When a random solid solution of NixCo1−xTa2O6 (x = 0.25) (space group P42/mnm, #136) is calculated with r2SCAN+U, the mean nearest neighbour distances (Ni–O) is 2.09 Å and the mean nearest neighbour distances (Co–O) is 2.11 Å. We ran DFT (r2SCAN) on a random alloy of Ti3Ga0.5Ge0.5C2 (space group P63/mmc) and found that its mean nearest neighbour distances (Ti–Ga) is 2.79 Å, its mean nearest neighbour distances (Ti–Ge) is 2.78 Å, its mean nearest neighbour distances (Ga–Ga) is 3.04 Å, its mean nearest neighbour distances (Ga–Ge) is 3.08 Å and its mean nearest neighbour distances (Ge–Ge) is 3.15 Å. We ran r2SCAN+rVV10 on a random solid solution of Ba2.238Ca0.762SnO (space group Pm-3m, #221) (remark: HSE06's gap comes out narrower than the semilocal one, so one of them is wrong) and found that its mean nearest neighbour distances (Ba–O) is 2.73 Å and its mean nearest neighbour distances (Ca–O) is 2.45 Å. We ran DFT (r2SCAN) on a random solid solution of CoxSc1−xPt3 (x = 0.75) (space group Pm-3m, #221) and found that its mean nearest neighbour distances (Co–Pt) is 2.75 Å and its mean nearest neighbour distances (Sc–Pt) is 2.79 Å.